Computed values

Compound & Space group & Case & Theory & Remark & Result \\
\hline
orthorhombic Al2Ti & Cmmm & off-stoichiometric with 0.2 at% extra Ti, axes chosen so that a < b & r2SCAN + dilute-defect thermodynamics & this method missed its lab check on diffusion in compounds & apparent activation energy of b-axis diffusion at 300 °C, Al vacancy mechanism, formation plus migration 3.12 eV; effective activation energy for diffusion via Al interstitials along the b axis at 300 °C (formation + migration) 6.18 eV \\
interstitial H at the Σ7 (321)[-111] symmetric tilt grain boundary in CsCl-type RuAl & - & number of solute atoms per unit GB area = 1.0 nm⁻² & r2SCAN + Landauer transport & this method missed its lab check on pure metals' clean boundaries; may not be converged & impurity-induced excess boundary resistance (resistance × area) 0.14 fΩ m²; area-normalized resistance 1.26 fΩ m²; mean reflection coefficient for electrons 63.3 %; Landauer conductance per unit cross-sectional area 0.5021 ×10¹⁵ S/m² \\
orthorhombic rhodium silicide & Pnma & off-center H on Rh's site & DFT (r2SCAN) & - & point-defect relaxation volume from a 192-site supercell calculation -0.2 Å³; distance from the point-defect atom to the closest rhodium atom 1.67 angstrom; displacement of the H defect atom from its site center 1.27 angstrom; Bader charge on the H point-defect atom -0.39 e \\
w-GaN:(Mg,O) with Mg substituting 8.33% of cations and O substituting 8.33% of anions & - & stress-free, Ga44Mg4N44O4 SQS supercell, one configuration & hybrid DFT (HSE06) & not checked against measurements & unit-cell edge length a 3.196 angstrom; unit-cell parameter c 5.183 angstrom \\
ZrO2:Ti (Pca2₁, Ti on 6.25% of cation sites) & - & (001) layer biaxially strained by -2%, one Zr30Ti2O64 quasirandom cell, no configurational averaging & DFT (r2SCAN) & not checked against measurements & tr(ε^S)/3 (static, relative) 26.1; static relative permittivity εr along the film normal at constant strain 29.0; mean high-frequency relative permittivity 5.17; low-frequency dielectric constant along [100], the long axis, at constant strain 22.2; ε22(0), electronic plus ionic, at fixed strain 27.2; static k value along the polar c axis at fixed strain 29.0 \\
the transition state of the gas-phase ligand exchange NbCl5 + Si2H6 → NbHCl4 + SiH3SiH2Cl & - & singlet path & ωB97X-D3(BJ) & - & length of the forming Si–Cl bond 2.32 angstrom; Mayer bond order of the developing silicon–chlorine bond 0.63 \\
bond-breaking step H2O* → OH* + H* on oxygen-precovered iridium (111), 9.7 O nm⁻² & - & supercell area of 1.03 nm² & harmonic transition-state theory on optB88-vdW//rev-vdW-DF2 & the same calculation in rev-vdW-DF2 missed its lab check on clean surfaces' barriers; the layer rearranges into a higher form than its reference, and a lower one may exist; the search may have missed a lower arrangement of the layer & lg(k_fwd/s⁻¹) at 200 °C 0.1; lg(k_fwd/s⁻¹) at 300 °C 2.2; lg(k_fwd/s⁻¹) at 400 °C 3.7; log₁₀(k_−1/s⁻¹), reverse step, per site with θ = 1 for each reacting adsorbate, T = 300 °C 10.1; log10 of the unblocked reaction probability per gas-surface encounter at 300 °C (no blocking by the layer) -11.3 \\
α-cristobalite SiO2(101) with 4.9 Q³ silanols/nm² & - & C atom (in C2H6AlO; bonded to 2 H, C and Al) of the adsorbed product of the step O-AlEt2* + H2O → O-AlEt(OH)* + C2H6 (earlier: AlEt3 monomer binds at O-H and loses Et as C2H6), surface coverage 0.61 nm⁻² & PBEsol ΔSCF on r2SCAN+rVV10 geometries & not checked against measurements; the product may have lower forms & carbon 1s core-electron binding energy shift (ΔCEBE) from C bonded to 2 H, C and Al in an isolated Al(C₂H₅)₃ molecule -0.29 eV \\
diamond cubic silicon & - & interstitial vanadium atom, charge state +2, 3 unpaired electrons, free-carrier scattering neglected & PBEsol (partly with r2SCAN force constants) + T-matrix and Boltzmann transport & the same calculation in r2SCAN missed its lab check on dopants that give free carriers; leaves out scattering by the defect's spin or reorientation & lattice thermal conductivity at 300 K for a defect concentration of 1 × 10¹⁷ cm⁻³ 131 W/(m·K); phonon thermal conductivity at 300 K and a defect density of 1 × 10¹⁸ cm⁻³ 130 W/(m·K); lattice thermal conductivity κl (300 K, 1e19 defects/cm³) 122 W/(m·K); lattice thermal conductivity at 300 K for a defect concentration of 1 × 10²⁰ cm⁻³ 84.7 W/(m·K); kL (300 K, defect conc. 1e21 cm⁻³) 35.6 W/(m·K) \\
dissociative electron attachment to gas-phase OsOCl3 yielding Cl⁻ and OsOCl2 & - & - & PBE0-D3(BJ)//ωB97X-D3(BJ) & not checked against measurements & reaction threshold energy from thermochemistry at 0 K -0.85 eV \\
Mo(110)-(2×1) with 0.5 ML of O in threefold hollow sites & - & C atom (bonded to H, C and S; one of 2 alike) of intact adsorbed thiophene, surface coverage 0.89 nm⁻² & r2SCAN on r2SCAN+rVV10 geometries & - & ground-state partial charge on C from Bader analysis -0.41 e; Q_Bader of C (final state, incl. core-hole charge) -1.30 e; screening electrons gained by the adsorbate with the core hole (Bader count, which overstates charge transfer) 0.62 \\
bare tungsten(110) & - & bis(cyclopentadienyl)dimethylhafnium adsorbed on a full inhibitor layer of butanethiol (bound by BuSH → C4H9* + S* + ½ H2; 2.7 per nm²), surface cell area 1.48 nm² & rev-vdW-DF2//r2SCAN+rVV10 & not checked against measurements & molecular adsorption energy (negative if bound) -0.69 eV \\
gas-phase reaction Y(EtCp)3 + H2O → Y(EtCp)2(OH) + EtCpH & - & - & r2SCAN-D4//PBE0-D3(BJ) & not checked against measurements & heat of reaction at 298 K (ΔH, negative if exothermic) 9.1 kJ mol⁻¹ \\
SiH2ClI⁻(g) → SiH2Cl⁻(g) + I(g) & - & - & ωB97M-V//ωB97X-D3(BJ) & not checked against measurements & E_diss at 0 K 1.96 eV \\
amorphous InGaZnO4 with a low mass density of 5.53 g cm⁻³ & - & O atom (bonded to 3 In and 1 Zn; 3.37 Å from the defect) at interstitial H (charge -1; as H on metal; nearest metals Zn at 1.7 Å, In at 1.9 Å, Zn at 3.0 Å, Ga at 3.3 Å and Ga at 3.5 Å) & HSE06 on r2SCAN geometries & such values missed their lab check; a learned potential made the glass; usually not the lowest form at this charge & nuclear quadrupole coupling constant C_Q of ¹⁷O -2.29 MHz \\
the gas-phase dissociative electron attachment e⁻ + CrO2Br → CrO2⁻ + Br & - & - & CCSD(T)//ωB97X-D3(BJ) & not checked against measurements; some of this molecule's thresholds have a large triples correction; spin-contaminated & reaction threshold energy from thermochemistry at 0 K 0.63 eV \\